Simulation summary

O vacancy near the amorphous HfO2/amorphous SiO2 interface (model 2), 5.3 Å into the amorphous SiO2 from interface 1, total charge 0, reaction: Si-Si + HF → Si-F + H-Si
functional: HISS
remark: one path at one site in one model; not checked against measurements
ΔE‡ (forward): 1.41 eV
reverse barrier: 3.58 eV
reaction energy: -2.17 eV

hexagonal La2O3 [P-3m1], F on O's site next to Si on La's site, charge 0, on the O site with 4 La at 2.37 to 2.45 Å
functional: r²SCAN
remark: such values missed their lab check
initial-state O 1s core-level shift (CLS) in binding energy vs. pristine bulk, mean over 2 atoms 2.3 Å from the defect centre: 0.45 eV
initial-state O 1s core-level shift (CLS) in binding energy vs. pristine bulk, mean over 2 atoms 3.0 Å from the defect centre: -0.30 eV
O 1s E_B(defective) − E_B(pristine) in the initial-state picture for an atom 3.3 Å from the defect centre: -0.27 eV
O 1s E_B(defective) − E_B(pristine) in the initial-state picture for an atom 3.5 Å from the defect centre: 0.69 eV
initial-state O 1s core-level shift (CLS) in binding energy vs. pristine bulk, mean over 2 atoms 4.0 Å from the defect centre: 0.01 eV
O 1s E_B(defective) − E_B(pristine) in the initial-state picture for an atom 4.1 Å from the defect centre: 0.08 eV

reaction Ti(CH3)(NH2)Cp2* → Ti(CH3)Cp2* + NH2* on N/Ti-terminated TiN(100)
functional: rev-vdW-DF2
remark: the barrier may be too low, as DFT didn't follow the whole path
r(Ti···N) of the scissile bond in the transition structure: 4.21 Å
abs(ν_imag) at the TS, rigid slab: 78 1/cm
total net Bader charge of the adsorbed species in the TS geometry: -0.66 e
ZPE correction to E_a,fwd: -0.10 eV

dissociation of adsorbed AlH(CH3)2 into adsorbed AlH(CH3) and CH3 on the Al/Sc-terminated Al3Sc(111) surface bearing 2.5 acetylacetonate (acac) per nm², 2.03 nm² cell, acac: acetylacetonate
functional: r2SCAN+rVV10//rev-vdW-DF2
remark: the same calculation in rev-vdW-DF2 missed its lab check on clean surfaces' barriers
E_a from the adsorbed reactant: 0.39 eV
reverse barrier height, E_b,rev, from products at infinite separation on the surface: 1.05 eV
E_a,app (from the gas-phase reactant): -0.88 eV

Ga2O3 (amorphous), H atom (of a hydroxyl; nearest O at 0.976 and 1.94 Å; its O has Ga at 1.88 Å (which has 4 O), Ga at 1.94 Å (5 O)) at interstitial H (charge +1; as a hydroxyl; nearest metals Ga at 2.5 Å, Ga at 2.5 Å, Ga at 2.8 Å, Ga at 2.9 Å and Ga at 3.2 Å)
functional: HSE06 on r2SCAN geometries
remark: such values missed their lab check, which had only other elements; a learned potential made the glass; includes a lasting rearrangement of the glass
²H C_Q: 0.262 MHz
EFG asymmetry parameter η: 0.04

amorphous In-Ga-Zn-O (In:Ga:Zn = 2:1:3), O atom (bonded to 2 In and 2 Zn; 2.67 Å from the defect) at an O vacancy holding two H (charge 0; as two H on metals; the missing O was bonded to 4 In; nearest metals In at 2.2 Å, In at 2.3 Å, In at 2.4 Å, In at 2.8 Å and Zn at 3.0 Å)
functional: HSE06 on r2SCAN geometries
remark: such values missed their lab check; a learned potential made the glass
NQCC C_Q for ¹⁷O: -1.76 MHz

the gas-phase ligand exchange Rh(CH2CHCH2)3 + TiCl4 → Rh(CH2CHCH2)2Cl + Ti(CH2CHCH2)Cl3
functional: transition-state theory with Eckart tunneling on ωB97M-V//ωB97X-D3(BJ)
remark: not checked against measurements; part of the path wasn't followed, so the barrier may be higher; a lower saddle may exist
log10 of the ratio of reaction rate to collision rate at 100 °C in the high-pressure limit: -14.1
log10 of the ratio of reaction rate to collision rate at 200 °C in the high-pressure limit: -12.5
log10 of the ratio of reaction rate to collision rate at 300 °C in the high-pressure limit: -11.5
log10 of the ratio of reaction rate to collision rate at 400 °C in the high-pressure limit: -10.7

bare C54-TiSi2(001), C atom (bonded to 3 H and C; 3.2 Å above the adsorbate-free surface's top heavy atom; one of 5 alike) of intact adsorbed W(NtBu)2(NMe2)2, coverage 0.64 per nm²
functional: RPBE ΔSCF on r2SCAN+rVV10 geometries
remark: its lab check passed, but had no case like this; the thin slab distorts; the surface is metastable, as it has a lower form; partly dissociated, with a bond stretched by over 18%; a bond of the surface opens
BE(C 1s) relative to the Fermi edge with single-line experimental calibration: 284.48 eV

exchange reaction GeH(CH2CH3)3(g) + Zn(C2H5)2(g) → Ge(CH2CH3)4(g) + ZnH(C2H5)(g)
functional: ωB97M-V//ωB97X-D3(BJ)
remark: not checked against measurements
enthalpic barrier at 298 K from infinitely separated reactants along the singlet reaction path: 135.1 kJ mol⁻¹

Ge, substitutional Tc atom, overall spin moment 1 μB when the defect charge is 0, 0 μB when it is -1
functional: HSE06
remark: such values missed their lab check
relaxation energy in charge state 0, from the equilibrium geometry of charge state -1: 0.06 eV
mean number of phonons emitted (Huang–Rhys factor) on relaxing in charge state 0 from the charge -1 geometry: 2.7
effective phonon frequency ħΩ for charge state 0 in the 0/-1 configuration coordinate diagram: 21 meV
relaxation energy in charge state -1, from the equilibrium geometry of charge state 0: 0.06 eV
mean number of phonons emitted (Huang–Rhys factor) on relaxing in charge state -1 from the charge 0 geometry: 2.7
effective phonon frequency ħΩ for charge state -1 in the 0/-1 configuration coordinate diagram: 22 meV

reaction ZrHCpCl2* + H* → ZrCpCl2* + H2* on Al-terminated D023-ZrAl3(110)
functional: rev-vdW-DF2
remark: this method puts whole depositions too far uphill
ΔE of reaction with adsorbates at infinite separation: 0.68 eV

interstitial Si atom in the vicinity of the SiO2/Si3N4 interface, interface 2, 6.6 Å deep in a-Si3N4, charge +4 bonded to 4 N, charge -2 bonded to 1 H + 2 N + 1 Si
functional: HISS
remark: one site in one model; a metastable level in HSE06; includes a wider rearrangement of the stack; its rebonding leaves an atom further out short of a bond; the defect moves or rebonds away from this site; not converged with the cell's size; the same calculation in HSE06 missed its lab check
defect level (+4/+3) above E_V of a-Si3N4: 1.62 eV